Computed values

DFT-r2SCAN predicts that Li2PbHfF8 (I-4) has a VB1–VB2 splitting of 1.29 eV.